First-principles data

crystal, symmetry, system, functional, remark, result
SnGeO4, P21/c, -1% biaxial strain in the (001) plane, rigid-ion Morse (force field), -, energy relative to the unstrained structure 3.195 meV per atom; average in-plane stress (σxx + σyy)/2 (tensile > 0) -4.916 GPa
alpha-anhydrous magnesium chloride, -, "(0001)-plane biaxial strain: +2.4%, cell clamped out of plane", MACE-MPA-0+D3(BJ) (machine-learned potential), -, energy relative to the unstrained structure 7.570 meV per atom; average in-plane stress (σxx + σyy)/2 (tensile > 0) 2.148 GPa
Ruddlesden–Popper Ba3Zr2O7, -, sheared by +1.5% between the [110] and [001] axes, rigid-ion Morse (force field), -, energy relative to the unstrained structure 0.443 meV per atom; shearing stress 0.591 GPa
K4ZnP2, R-3m, +1.5% biaxial strain in the (0001) plane, PET-OMat-S (machine-learned potential), -, energy relative to the unstrained structure 1.752 meV per atom; average in-plane stress (σxx + σyy)/2 (tensile > 0) 0.515 GPa
Al4Se3S, P3m1, "+1% uniaxial strain along [11-20], other dimensions held", PET-OMAD-S+D3(BJ) (machine-learned potential), -, energy relative to the unstrained structure 0.530 meV per atom; applied uniaxial stress (σ > 0 for tension) 0.819 GPa
Hf2 Pt2 S5 Se3, -, "isolated sheet, in-plane εxx = εyy = +3%", DFT (PBEsol), doubtful, energy relative to the unstrained structure 15.26 meV per atom
alpha-gallium sesquioxide, -, sheared by +3% between the [0001] and [1-100] axes, GFN1-xTB (tight binding), -, energy relative to the unstrained structure 0.221 meV per atom; shearing stress 0.225 GPa
LiInO2, R-3m, +0.75% uniaxial strain along [0001], DFT (PBEsol), -, energy relative to the unstrained structure 0.146 meV per atom; applied uniaxial stress (σ > 0 for tension) 0.987 GPa